First-principles data

formula & space group & case & method & remark & result \\
\hline
tetragonal TaNb$_2$Mo$_5$ & I4/mmm & (100) facet, 11.2 Å film & HSE06 & - & theoretical bandgap 0.0 eV \\
monoclinic BaAg$_2$SiSe$_2$Te$_2$ & C2 & (100) facet, 11.0 Å film & PBEsol & doubtful: the cells may differ in a second way, such as a distortion that only some of them made, so their differences needn't come from the stated change & theoretical bandgap 1.0 eV \\
orthorhombic HfPd$_6$Zn$_5$ & Cmmm & - & HSE06 & - & D(E) averaged from about 0.4 eV below to about 0.4 eV above E$_F$ 0.236 states/eV per atom \\
monoclinic InHBr & C2/m & (001) facet, 8.9 Å film & HSE03 & - & theoretical E$_g$^dir 3.090 eV \\
tetragonal GaAl$_6$As$_7$ & I$\bar{4}$m2 & neutral Al$_\text{As}$ center (site 1 of 4), 28-atom cell & HSE06 & doubtful: the moment doesn't fit the electron count, so bands are partly filled on this k-mesh & theoretical max. energy gap near E$_F$ 0.545 eV; theoretical E$_{LUMO}$ − E$_{HOMO}$ 0.000 eV; M$_{tot}$ per cell 1 μ_B; highest spin magnetic moment among all atomic sites 0.180 μ_B \\
ilmenite-type nickel titanium oxide & - & (11$\bar{2}$0) facet, 7.5 Å film & HSE06 & not the ground state & theoretical bandgap 3.5 eV \\
monoclinic CdMg$_4$ZnTe$_6$ & Cm & - & SevenNet-l3i5+D3(BJ) (machine-learned potential) & - & polycrystalline transverse sound velocity 1.617 km/s; Debye temperature (elastic) 169.9 K \\
monoclinic ordered ZnS$_{0.2}$Se$_{0.6}$Te$_{0.2}$ & Cm & neutral Te$_\text{Se}$ center (site 2 of 3), 30-atom cell, from the pure elements & HSE06 & doubtful: it includes the strain energy of another functional's geometry & energy of formation 0.7 eV \\
orthorhombic YMoN$_3$ & Ama2 & (100) facet, 5.6 Å film & HSE06 & - & valence band maximum below the vacuum level 4.8 eV \\
SrMg2H6 & P4/mmm & Au substituting for Mg, 1 in 8 & PET-OMat-S+D3(BJ) (machine-learned potential) & - & energy of substitution 2.6 eV \\
monoclinic Mo$_3$IrPt$_2$ & P2/m & (001) facet, 13.3 Å film & LDA & - & D(E) averaged from about 0.2 eV below to about 0.2 eV above E$_F$ 0.771 states/eV per atom \\
orthorhombic VB (vanadium monoboride) & Pnma & (001) facet, 4.3 Å film & r2SCAN & - & D(E) averaged from about 0.2 eV below to about 0.2 eV above E$_F$ 0.702 states/eV per atom \\